Simulation summary

LDA predicts that CsRbO (#216) has a B0 of 33 GPa.
r²SCAN predicts that Pb2CuP3 (#44) has a B0 of 62 GPa.
PET-OMat-S (machine-learned potential) predicts that HfCaN2 (#129) has a B0 of 116 GPa.
HSE gives Rb2PdF5 (P4/mmm) a B0 of 22 GPa.
r²SCAN predicts that Rh2MgBaN2 (#123) has a B0 of 98 GPa.
GGA-PBEsol predicts that GaZrGe2 (#139) has a B0 of 104 GPa.
PET-OMAD-S (machine-learned potential) predicts that MgCd3S3Te (#160) has a B0 of 52 GPa.
PET-MAD-S 1.6 (machine-learned potential) gives TaWV2Ge2 (P4mm) (remark: doubtful: the cell is unstable against strain in DFT) a B0 of 200 GPa.
GGA-PBEsol gives Al2SiSe (I-42d) a B0 of 63 GPa.
GGA-PBEsol predicts that Au2Ba4AsP (#10) has a B0 of 29 GPa.
GGA-PBEsol predicts that Ga3BP4 (#115) has a B0 of 100 GPa.
HSE gives Mo3Hf (#123) a B0 of 226 GPa.